Calculated properties

According to r²SCAN, ordered RbLiTe0.5Se0.5 (space group Imma, No. 74) has a largest Te–ligand distance in the first coordination shell of 2.894 Å.

According to HSE, GaAlTe3 (space group Cc, No. 9) ((100) in-plane biaxial strain of -1%) has a largest Te–ligand distance in the first coordination shell of 2.687 Å and an εzz (z normal to the (100) plane) of 0.331 %.

According to r²SCAN, HgCu2GeS2Te2 (space group C2, No. 5) ((010) in-plane biaxial strain of -2%) has a largest Te–ligand distance in the first coordination shell of 2.794 Å and an εzz (z normal to the (010) plane) of 2.458 %.

According to r²SCAN, MgCdSTe (space group Pmm2) (-4.5% biaxial strain in the (001) plane) has a largest Te–ligand distance in the first coordination shell of 2.774 Å and an εzz (z normal to the (001) plane) of 6.290 %.